DFT results

Within LDA, Ca3Mg4 [P63/m] (remark: doubtful: it includes the strain energy of another functional's geometry) is found to have an energy of formation of -0.02 eV/atom.
Mg2SeTe [P4/mmm] was studied in r2SCAN, where its lattice constant a equals 4.057 Å and its lattice constant c equals 5.718 Å.
Within vdW-DF-cx, monoclinic LiMgFeO3 [C2] is found to have a computed widest gap near the Fermi level of 0.426 eV and a computed gap between filled and empty levels of 0.426 eV.
A neutral vanadium vacancy in cubic ScVF6 [Fm-3m] (relative to the pure elements, supercell of 32 atoms) was studied in WC (remark: doubtful: it includes the strain energy of another functional's geometry), where its defect formation energy equals 9.13 eV.
Neutral aluminum on the hafnium site in rhombohedral Hf2Cr3Al [R-3m] (relative to the pure elements, supercell of 24 atoms) was studied in rMS-RPBEl (remark: doubtful: it includes the strain energy of another functional's geometry), where its defect formation energy equals 0.37 eV.
Within r2SCAN-L, the (110) surface of monoclinic Mg2Si3O8 [C2/m] (d_slab = 14.2 Å) is found to have an electron affinity of 2.58 eV.
Within PBEsol, the (11-20) surface of NaCd4P3 [R-3m] (8.6 Å film) is found to have a surface energy of 0.59 J/m2.
Within PBEsol, the (010) surface of orthorhombic ordered Mg0.2Zn0.8O [Immm] (d_slab = 4.3 Å) is found to have an ionization energy of 5.10 eV.
Within MACE-MPA-0 (machine-learned potential), a neutral silicon vacancy in cubic LiTaRuSi [F-43m] (relative to the pure elements, supercell of 32 atoms) is found to have a defect formation energy of 3.58 eV.
Within PBEsol, the (100) surface of tetragonal VGa3 [I4/mmm] (d_slab = 5.5 Å) is found to have a surface energy of 1.67 J/m2.
Within vdW-DF-C09, tetragonal Sc4GeS3 [I4/mmm] (remark: doubtful: it includes the strain energy of another functional's geometry) is found to have an energy of formation of -1.92 eV/atom.
The (10-10) surface of 2H-CuAlO2 [P6_3/mmc] (d_slab = 7.4 Å) was studied in r2SCAN, where its electron affinity equals 3.10 eV.